Simulation summary

## film of Ni<sub>3</sub>P(101) [I-4] on Ga<sub>2</sub>AsP(100) [P-4m2] [zincblende (110)]
r²SCAN+rVV10 results
closest atomic contact across the interface: 2.12 angstrom
interface dipole: 0.255 eV

## P63/mmc Tl(0001) on F-43m CdTe(110), fit 3
r²SCAN+rVV10 results
closest atomic contact across the interface: 3.03 angstrom
interface dipole: -0.932 eV